First-principles data

HSE06 gives Li6TaNbO8 [Pm] a formation energy of -2.57 eV per atom.

HSE06 predicts that the Mn(Fe) defect (next to 4 B, 5 Co, 3 Fe and 3 Ni) in Fe3Co4NiB4 [Cm] (1 out of 9) has a density of states within about 0.4 eV of the Fermi level of 0.226 states/eV per atom, a spin polarisation near the Fermi level of 3.19 %, a net spin moment of the cell of 47.83 μB and a largest spin moment on one atom of 3.584 μB.

PBEsol predicts that a (110)-oriented surface of ordered FeGe0.5Si0.5 [P4/mmm] (5.9 Å thin film) has a density of states within about 0.2 eV of the Fermi level of 1.006 states/eV per atom, a spin polarisation near the Fermi level of -39.21 % and a largest spin moment on one atom of 0.925 μB.

HSE12s predicts that MgSnP2O8 [C2/m] has a theoretical widest gap near the Fermi level of 5.458 eV and a theoretical gap between filled and empty levels of 5.458 eV.